DFT results

When an O atom (bonded to 1 In, 1 Ga and 2 Zn; 3.87 Å from the defect) at interstitial H (charge -1; as H on metal; nearest metals Ga at 1.7 Å, Ga at 2.0 Å, Zn at 2.9 Å, Ga at 2.9 Å and Ga at 3.4 Å) in InGaZnO4 in a low-density amorphous state at 5.53 g/cm³ is calculated with r2SCAN (remark: not checked against measurements; a learned potential made the glass; usually not the lowest form at this charge; includes a lasting rearrangement of the glass; without the cell's charged background, about 0.2 eV higher per unit of positive charge; with the core hole its sign may differ), the initial-state O 1s core-level shift (CLS) from the mean O binding energy in the defect-free film is 0.17 eV and the defect-induced initial-state shift in the O 1s binding energy of the same atom is -0.17 eV. When the reaction Co(acac)3* → Co(acac)2* + acac* on Co/Si-terminated CoSi(100) (acac: acetylacetonate) is calculated with rev-vdW-DF2 (remark: this method missed its lab check; no saddle, and the path may rise further), the ΔE_max of the proposed path vs. adsorbed reactant is 0.87 eV and the Ea,app along the proposed path (gas-phase reactant as reference) is -1.29 eV. We ran r²SCAN+rVV10 on a free-standing (100) slab of tetragonal (P42/nmc) HfO2 with 8 cation layers (top and bottom surfaces each with 1 H2O added per 37 Å², Miller indices of the 3.6 × 3.6 × 5.2 Å cell) (remark: the same calculation in HSE06 missed its lab check; it may have no barrier to the lower form; sensitive to the arrangement of H; only metastable; the k-mesh can miss a band edge) and found that its IE from the bulk valence band edge (higher-E_vac face) is 7.88 eV and its ionization energy (IE) from the bulk VBM to the lower of the two faces' vacuum levels is 6.78 eV. When one impact of a neutral 50 eV Ar atom on bromine-terminated silicon (100) in the 2×1 reconstruction (one Br at each end of every dimer) (incident at 75° from the normal, on a line that passes 1.68 Å from Br 2.1 Å above the top and 0.29 Å from Br 2.1 Å above the top, slab at 0 K, depths below the host's highest atom, negative above it) is calculated with r²SCAN molecular dynamics (remark: one trajectory, not a mean), the rise in potential energy 0.8 fs into the simulation is -0.02 eV, the rise in potential energy 5 fs into the simulation is -0.02 eV, the rise in potential energy 9.2 fs into the simulation is -0.01 eV, the rise in potential energy 13.4 fs into the simulation is -0.01 eV, the rise in potential energy 17.6 fs into the simulation is 0.01 eV and the rise in potential energy 21.7 fs into the simulation is 0.18 eV.